PET-OMat-S (machine-learned potential) gives NbFeCoSi (space group F-43m) an enthalpy of formation of -0.37 eV per atom.